Computed values

crystal  system  method  remark  surface stress along the cell's 5.04 Å edge (positive if tensile) [N/m]  surface stress perpendicular to the cell's 5.04 Å edge (positive if tensile) [N/m]  magnitude of the shear surface stress along the cell's 5.04 Å edge [N/m]
unsupported 4-cation-layer HfO2 (001) slab cleaved from the tetragonal P42/nmc phase  bare slab, Miller indices for a 3.6 × 3.6 × 5.2 Å cell  r²SCAN+rVV10  not checked against measurements; it may have no barrier to the lower form; only metastable  2.21  2.21  6.36